First-principles data

According to hybrid DFT (HSE06), HgMoF6 (R-3, rhombohedral) has a calculated smallest direct gap of 0.997 eV.

At the hybrid DFT (HSE06) level, SbCuTe2 (P21/m, monoclinic) shows a calculated smallest direct gap of 0.606 eV.

According to HISS, ordered Mg0.5Cd0.25Zn0.25O (P3m1, trigonal) (-1.2% biaxial strain in the (0001) plane) has a calculated smallest direct gap of 3.009 eV and a hole mass (harmonic mean over directions) of 1.324 m_e.

According to hybrid DFT (HSE06), Au2ZnSiSe4 (Pmn21, orthorhombic) (-1% uniaxial strain along [001]) has a calculated smallest direct gap of 1.873 eV.

According to GW (G₀W₀@HSE06), C2H2N2O (Pnma) has a calculated smallest direct gap of 8.011 eV.

At the HISS level, C9H6AuClN3PS3 (P-1, triclinic) (at 4 GPa) shows a calculated smallest direct gap of 4.079 eV and a hole mass (harmonic mean over directions) of 1.382 m_e.

At the hybrid DFT (HSE06) level, ordered Cs0.5Rb1.5PBr5 (Pmm2, orthorhombic) (on the lattice of CsRb3P2Cl10) shows a calculated smallest direct gap of 3.279 eV, a shear modulus (Hill average) of 9.25 GPa, a Young's modulus (Hill average) of 24.17 GPa, a Poisson's ratio (Hill average) of 0.307, a longitudinal speed of sound in a polycrystal of 2.888 km/s and a transverse speed of sound in a polycrystal of 1.525 km/s.

At the SCAN0 level, Ca2ZnNSb (P21/m) shows a calculated smallest direct gap of 2.236 eV.

At the hybrid DFT (HSE06) level, Ba2Zn2AsSbF2 (P4mm, tetragonal) shows a calculated smallest direct gap of 0.520 eV.

According to revM06, Y2GeCl2 (R-3m, rhombohedral) has a calculated smallest direct gap of 2.273 eV.

At the HSE06+D3(BJ) level, S2As2O9 (P21/c) (at 1 GPa) shows a calculated smallest direct gap of 6.127 eV.

At the TPSS level, ordered WTe1.75Se0.25 (Cm, monoclinic) shows a calculated smallest direct gap of 0.893 eV.

At the hybrid DFT (HSE06) level, brookite TiO2 (+3.6% shear strain between [001] and [100]) shows a calculated smallest direct gap of 3.798 eV. Experimentally, unstrained TiO2 (brookite, Pbca) has a band gap of 3.2 eV (direct).

According to DFT-LDA, C14H14N4O4 (P-1, triclinic) has a calculated smallest direct gap of 1.479 eV.

According to DFT (r2SCAN), TlOCl (Pmmn, orthorhombic) has a calculated smallest direct gap of 1.394 eV.

According to DFT (r2SCAN), SiSeS (P2/m, monoclinic) has a calculated smallest direct gap of 0.623 eV.

At the hybrid DFT (HSE06) level, Pb2ZrSnO6 (P4/mmm, tetragonal) shows a calculated smallest direct gap of 3.586 eV and a median energy of the optical transitions of 7.644 eV.

At the hybrid DFT (HSE06) level, BaGa2P2O7 (R32, rhombohedral) (remark: doubtful: the cell's symmetry or starting geometry may have kept it from a lower structure) shows a calculated smallest direct gap of 4.508 eV and a hole mass (harmonic mean over directions) of 1.123 m_e.

At the r2SCANh level, MgGeZnSe3 (P3m1) (at 0.5 GPa) shows a calculated smallest direct gap of 1.791 eV.

According to hybrid DFT (HSE06), chalcopyrite AgInTe2 (+0.5% biaxial strain in the (100) plane) has a calculated smallest direct gap of 0.983 eV, an energy relative to the unstrained cell of 0.227 meV/atom and a mean in-plane stress, positive in tension of 0.210 GPa. As measured, unstrained AgInTe2 (I-42d) has a smallest direct gap of 1.12 eV (300 K, absorption).

According to DFT-LDA, MgPb3S4 (C2/m, monoclinic) (+2% biaxial strain in the (001) plane, other dimensions held) has a calculated smallest direct gap of 1.331 eV.

According to HSE06+D3(BJ), Sb2S7 (P-1, triclinic) (-3% biaxial strain in the (001) plane, other dimensions held) has a calculated smallest direct gap of 1.911 eV.

According to HISS+SOC, K2Ga3 (I4/mmm) has a calculated smallest direct gap of 0.996 eV.

At the PBEsol+D3(BJ) level, Ba3CaAg4Se2Te2F4 (I4mm) (+2.4% biaxial strain in the (001) plane, other dimensions held) shows a calculated smallest direct gap of 0.977 eV.